Simulation summary

Crystal, Case, Method, Remark, Mean energy of the second-lowest Ti d level in the conduction band (above the valence band edge) [eV], Bottom of the second-lowest Ti d level in the conduction band (above the valence band edge) [eV], Top of the second-lowest Ti d level in the conduction band (above the valence band edge) [eV], Filling of the second-lowest Ti d level in the conduction band [%], Share on Ti of the second-lowest Ti d level in the conduction band [%]
SnO2 (P42/mnm) with a substitutional titanium concentration of 1.1×10²¹ cm⁻³ (4.17% of the tin positions), "periodic array of neutral dopants, at the undoped r2SCAN lattice, no spin-orbit coupling", TASK on r2SCAN geometries, not checked against measurements, 3.86, 3.79, 3.90, 0.0, 85
InGaZnO4:Ti (R3m) at a doping concentration of 7.7×10²⁰ cm⁻³ (6.25% of Zn replaced), "crystal with Ga and Zn in separate layers, periodic array of neutral dopants, at the undoped r2SCAN lattice, no spin-orbit coupling", LAK on r2SCAN geometries, not checked against measurements, 3.70, 3.61, 3.76, 0.0, 71